Simulation summary

When HfTiS2Se2 [Pm, no. 6] is calculated with PBE+D3(BJ), the volume is 21 Å³ per atom. When TiMn2B6 [R-3m] is calculated with PBE, the volume is 8 Å³ per atom. When W2Co2BAs [Pmn21, no. 31] is calculated with MACE-MPA-0 (machine-learned potential), the volume is 12 Å³ per atom. We ran PBE on HfZr3O8 [P-42m, no. 111] and found that its volume is 11 Å³ per atom. We ran rVV10 on SnGe3TeSe3 [Pm, no. 6] and found that its volume is 27 Å³ per atom. We ran PBE on ScInGa4Al2N8 [I-4m2, no. 119] and found that its volume is 12 Å³ per atom. We ran PET-OMat-S (machine-learned potential) on Fe2SnSi [P-6m2] and found that its volume is 15 Å³ per atom. We ran PET-MAD-S 1.6 (machine-learned potential) on Ti2SiGe3 [P2/c] and found that its volume is 15 Å³ per atom.